First-principles data

According to HSE06 hybrid DFT, interstitial O near the interface of SiO$_{2}$ with the ±c faces of 4H-SiC (0.6 Å into the amorphous SiO2 from interface 2, the C face, (000-1), of 4H-SiC against SiO2, bonded to 1 C + 2 Si at charge +2, bonded to 2 Si at charge -2) (remark: one site in one model; this method missed its lab check) has a C-13 isotropic hyperfine constant (A$_{iso}$) on the maximum-spin atom, charge state -1 of 102.5 MHz.